r²SCAN+rVV10 gives Y3Ag4InS8 (R-3m) an rms displacement of S along c at 298 K of 0.111 Å and an rms displacement of S perpendicular to c at 298 K of 0.114 Å.

r²SCAN+rVV10 gives Rb$_6$I$_5$ (C2/m, no. 12) a root mean square displacement (RMSD) of Rb along the crystallographic a axis at 298 K of 0.214 Å, an rms displacement of Rb along the b axis at 298 K of 0.214 Å, an rms displacement of Rb along c at 298 K of 0.220 Å, a root mean square displacement (RMSD) of I along the crystallographic a axis at 298 K of 0.205 Å, an rms displacement of I along the b axis at 298 K of 0.205 Å and an rms displacement of I along c at 298 K of 0.211 Å.

r²SCAN+rVV10 predicts that rhombohedral P has an rms displacement of P along c at 298 K of 0.089 Å and an rms displacement of P perpendicular to c at 298 K of 0.072 Å.

r2SCAN meta-GGA predicts that orthorhombic perovskite HoGaO$_3$ has a root mean square displacement (RMSD) of Ho along the crystallographic a axis at 298 K of 0.059 Å, an rms displacement of Ho along the b axis at 298 K of 0.066 Å, an rms displacement of Ho along c at 298 K of 0.066 Å, a root mean square displacement (RMSD) of Ga along the crystallographic a axis at 298 K of 0.060 Å, an rms displacement of Ga along the b axis at 298 K of 0.057 Å and an rms displacement of Ga along c at 298 K of 0.059 Å.

r2SCAN meta-GGA gives RbGa3(SeO3)2F6 (P63mc) an rms displacement of O along c at 298 K of 0.104 Å, an rms displacement of O perpendicular to c at 298 K of 0.124 Å, an rms displacement of F along c at 298 K of 0.136 Å and an rms displacement of F perpendicular to c at 298 K of 0.109 Å.

r2SCAN meta-GGA gives SrGeO3 (P212121) a root mean square displacement (RMSD) of O along the crystallographic a axis at 298 K of 0.104 Å, an rms displacement of O along the b axis at 298 K of 0.110 Å and an rms displacement of O along c at 298 K of 0.109 Å.

r²SCAN+rVV10 gives K$_3$BP$_2$ (C2/c, no. 15) a root mean square displacement (RMSD) of K along the crystallographic a axis at 298 K of 0.185 Å, an rms displacement of K along the b axis at 298 K of 0.162 Å, an rms displacement of K along c at 298 K of 0.168 Å, a root mean square displacement (RMSD) of B along the crystallographic a axis at 298 K of 0.133 Å, an rms displacement of B along the b axis at 298 K of 0.132 Å and an rms displacement of B along c at 298 K of 0.129 Å.

r2SCAN meta-GGA gives Mg$_2$CoIr$_5$B$_2$ (P4/mbm, no. 127) an rms displacement of Mg along c at 298 K of 0.072 Å, an rms displacement of Mg perpendicular to c at 298 K of 0.089 Å, an rms displacement of Co along c at 298 K of 0.065 Å, an rms displacement of Co perpendicular to c at 298 K of 0.061 Å, an rms displacement of Ir along c at 298 K of 0.059 Å and an rms displacement of Ir perpendicular to c at 298 K of 0.060 Å.

r2SCAN meta-GGA gives Mg$_6$SeS$_5$ (C2/m, no. 12) a root mean square displacement (RMSD) of Mg along the crystallographic a axis at 298 K of 0.096 Å, an rms displacement of Mg along the b axis at 298 K of 0.096 Å, an rms displacement of Mg along c at 298 K of 0.097 Å, a root mean square displacement (RMSD) of Se along the crystallographic a axis at 298 K of 0.079 Å, an rms displacement of Se along the b axis at 298 K of 0.079 Å and an rms displacement of Se along c at 298 K of 0.080 Å.

r²SCAN+rVV10 predicts that Ba$_6$IrP$_2$Br$_3$ (C2/m, no. 12) has a root mean square displacement (RMSD) of Ba along the crystallographic a axis at 298 K of 0.113 Å, an rms displacement of Ba along the b axis at 298 K of 0.112 Å, an rms displacement of Ba along c at 298 K of 0.114 Å, a root mean square displacement (RMSD) of Ir along the crystallographic a axis at 298 K of 0.119 Å, an rms displacement of Ir along the b axis at 298 K of 0.119 Å and an rms displacement of Ir along c at 298 K of 0.135 Å.

r2SCAN meta-GGA predicts that Au$_3$AsS$_3$ (R3c, no. 161) has an rms displacement of Au along c at 298 K of 0.141 Å, an rms displacement of Au perpendicular to c at 298 K of 0.154 Å, an rms displacement of As along c at 298 K of 0.113 Å, an rms displacement of As perpendicular to c at 298 K of 0.134 Å, an rms displacement of S along c at 298 K of 0.139 Å and an rms displacement of S perpendicular to c at 298 K of 0.135 Å.

r2SCAN meta-GGA gives FrLaF$_4$ (Pnma, no. 62) a root mean square displacement (RMSD) of F along the crystallographic a axis at 298 K of 0.122 Å, an rms displacement of F along the b axis at 298 K of 0.116 Å and an rms displacement of F along c at 298 K of 0.120 Å.

r2SCAN meta-GGA predicts that Ba2CuO2Cl (R-3m) has an rms displacement of Cl along c at 298 K of 0.122 Å and an rms displacement of Cl perpendicular to c at 298 K of 0.142 Å.

r2SCAN meta-GGA gives KNO$_3$ phase IV (Pnma, no. 62) a root mean square displacement (RMSD) of O along the crystallographic a axis at 298 K of 0.172 Å, an rms displacement of O along the b axis at 298 K of 0.154 Å and an rms displacement of O along c at 298 K of 0.166 Å.

r2SCAN meta-GGA predicts that Ba$_2$CuO$_2$F$_2$ (I4/mmm, no. 139) has an rms displacement of F along c at 298 K of 0.108 Å and an rms displacement of F perpendicular to c at 298 K of 0.137 Å.

r2SCAN meta-GGA predicts that NaNd$_2$IrO$_6$ (P2$_1$/c, no. 14) has a root mean square displacement (RMSD) of Ir along the crystallographic a axis at 298 K of 0.061 Å, an rms displacement of Ir along the b axis at 298 K of 0.059 Å, an rms displacement of Ir along c at 298 K of 0.060 Å, a root mean square displacement (RMSD) of O along the crystallographic a axis at 298 K of 0.090 Å, an rms displacement of O along the b axis at 298 K of 0.083 Å and an rms displacement of O along c at 298 K of 0.090 Å.

r2SCAN meta-GGA gives SrCaSn$_2$O$_6$ (Pmc2$_1$, no. 26) a root mean square displacement (RMSD) of Sn along the crystallographic a axis at 298 K of 0.053 Å, an rms displacement of Sn along the b axis at 298 K of 0.054 Å, an rms displacement of Sn along c at 298 K of 0.053 Å, a root mean square displacement (RMSD) of O along the crystallographic a axis at 298 K of 0.085 Å, an rms displacement of O along the b axis at 298 K of 0.082 Å and an rms displacement of O along c at 298 K of 0.084 Å.

r2SCAN meta-GGA gives Sr$_4$GeN$_4$ (P2$_1$/c, no. 14) a root mean square displacement (RMSD) of N along the crystallographic a axis at 298 K of 0.100 Å, an rms displacement of N along the b axis at 298 K of 0.092 Å and an rms displacement of N along c at 298 K of 0.104 Å.

r²SCAN+U predicts that NaBaCe2(CO3)4F (P63/mmc) has an rms displacement of Na along c at 298 K of 0.101 Å, an rms displacement of Na perpendicular to c at 298 K of 0.159 Å, an rms displacement of Ba along c at 298 K of 0.103 Å, an rms displacement of Ba perpendicular to c at 298 K of 0.096 Å, an rms displacement of Ce along c at 298 K of 0.078 Å and an rms displacement of Ce perpendicular to c at 298 K of 0.078 Å.

r²SCAN+U gives Ba$_3$CaMo$_2$O$_9$ (C2, no. 5) a root mean square displacement (RMSD) of Mo along the crystallographic a axis at 298 K of 0.058 Å, an rms displacement of Mo along the b axis at 298 K of 0.058 Å, an rms displacement of Mo along c at 298 K of 0.058 Å, a root mean square displacement (RMSD) of O along the crystallographic a axis at 298 K of 0.102 Å, an rms displacement of O along the b axis at 298 K of 0.104 Å and an rms displacement of O along c at 298 K of 0.101 Å.

r2SCAN meta-GGA gives ZnAu2F8 (P21/c) a root mean square displacement (RMSD) of Zn along the crystallographic a axis at 298 K of 0.102 Å, an rms displacement of Zn along the b axis at 298 K of 0.129 Å, an rms displacement of Zn along c at 298 K of 0.104 Å, a root mean square displacement (RMSD) of Au along the crystallographic a axis at 298 K of 0.104 Å, an rms displacement of Au along the b axis at 298 K of 0.113 Å and an rms displacement of Au along c at 298 K of 0.104 Å.

r²SCAN+rVV10 gives CrNbSe$_4$S (P2$_1$/m, no. 11) a root mean square displacement (RMSD) of Se along the crystallographic a axis at 298 K of 0.096 Å, an rms displacement of Se along the b axis at 298 K of 0.089 Å, an rms displacement of Se along c at 298 K of 0.093 Å, a root mean square displacement (RMSD) of S along the crystallographic a axis at 298 K of 0.082 Å, an rms displacement of S along the b axis at 298 K of 0.081 Å and an rms displacement of S along c at 298 K of 0.077 Å.

r²SCAN+rVV10 gives tetragonal AgI (P4/nmm, no. 129) an rms displacement of Ag along c at 298 K of 0.223 Å, an rms displacement of Ag perpendicular to c at 298 K of 0.220 Å, an rms displacement of I along c at 298 K of 0.183 Å and an rms displacement of I perpendicular to c at 298 K of 0.187 Å.

r²SCAN+U predicts that ZnNiTiO$_4$ (Imma, no. 74) has a root mean square displacement (RMSD) of Zn along the crystallographic a axis at 298 K of 0.078 Å, an rms displacement of Zn along the b axis at 298 K of 0.074 Å, an rms displacement of Zn along c at 298 K of 0.074 Å, a root mean square displacement (RMSD) of Ni along the crystallographic a axis at 298 K of 0.065 Å, an rms displacement of Ni along the b axis at 298 K of 0.067 Å and an rms displacement of Ni along c at 298 K of 0.069 Å.